Computed values

[N12] Al5Ni2Rh2Ir (R3m, #160), (11-20) surface, 4.2-Å-thick slab: density of states within about 0.2 eV of the Fermi level = 0.537 states/eV per atom
[AM05+U] Zn6SiGe2O12 (P1) (remark: doubtful): hole mass (harmonic mean over directions) = 4.610 m_e
[DFT-PBEsol] UH2O4 (Cmce, #64), Nb at the U position (Nb_{U}), 1 in every 8 substituted: substitution energy = 5.35 eV
[r²SCAN+rVV10] Fe2BaB2O7 (R32, #155), S at the O position (S_{O}) (2-fold site), 1 in every 28 substituted (remark: not the ground state): net spin moment of the cell = 40 μB, largest spin moment on one atom = 3.866 μB